r2SCAN+rVV10 gives a surface Ti atom (bonded to 7 Si, and to N of the adsorbate; 0.1 Å below the adsorbate-free surface's top heavy atom) beside intact adsorbed NH on clean C54 TiSi2(001) surface (coverage 0.64 × 10¹⁴ cm⁻²) (remark: the thin slab distorts; the surface is metastable, as it has a lower form) a shortest bond length Ti-Si of 2.48 Å, a longest bond length Ti-Si of 2.82 Å and a bond length Ti-N (to the adsorbate) of 2.44 Å.